Calculated properties

## interfacial diffusion of Th at the Ir(111)/TaN(0001) coincidence interface with Ta-terminated WC-type TaN, surface cell ratio 16:13, misorientation 13.9°, ε1 = 2.7% and ε2 = 2.7% in TaN
DFT (PBEsol) results
remark: the same calculation in r2SCAN missed its lab check; an idealized interface
Em of the Th–vacancy complex on Ir sites, ∥ [-101]: 2.76 eV
Em of the Th–vacancy complex on Ir sites, ∥ [1-21]: 2.76 eV